trigonal Nb2SbAu9 [P-3m1, No. 164]; rVV10 (remark: doubtful: it includes the strain energy of another functional's geometry); enthalpy of formation: 0.18 eV per atom